{"formula": "LaRu₃GeSi", "sg": "P-6c2", "xc": "MACE-MPA-0 (machine-learned potential)", "remark": "doubtful", "E_form [eV per atom]": -0.56}
{"formula": "TiN", "sg": "I4/mmm", "case": "neutral interstitial N (Nᵢ), (001) biaxial strain ε = -1%, 32-atom cell, N-rich limit", "xc": "PET-OMat-S (machine-learned potential)", "defect formation energy [eV]": 4.79}
{"formula": "In₂Ga₂AlAs₅", "sg": "R3m", "xc": "r2SCAN meta-GGA", "conduction-band effective mass [m_0]": 0.05}
{"formula": "NaI", "sg": "Fm-3m", "case": "neutral I vacancy, 32-atom cell, Na-rich", "xc": "DFT (PBEsol)", "defect formation energy [eV]": 0.95}